First-principles data

compound; symmetry; theory; mean electron effective mass [m_e]
RbSnBr3; Pnma; r²SCAN+rVV10; 0.37
trigonal GaGeSe; #164; r²SCAN+rVV10; 0.11